Computed values

Calculations on Ge on La's site in hexagonal La2O3 (P-3m1) (net spin 0 μB at charge -1 and 1 μB at charge -2) with HSE06 (remark: one charge is never the lowest (negative U); one vibration describes it poorly; the host also self-traps holes; from an extrapolated curve; such barriers missed their lab check, and real ones can be far lower) yield a Marcus-theory energy barrier to hole capture, initial charge -2 of 0.97 eV. With PBEsol on HSE06 geometries, we obtain for C on Si's site next to Te on Si's site in diamond cubic Si (Fd-3m) (charge +1, spin 1/2, about C3v symmetry, nucleus: Si with 1 C at 1.92 Å and 3 Si at 2.36 to 2.41 Å, 1.92 Å from the atom with the most spin, mean of 3 alike) (remark: sensitive to the k-mesh) a ∫(ρ↑ − ρ↓) dV over the atom's Voronoi cell of 0.011 electrons.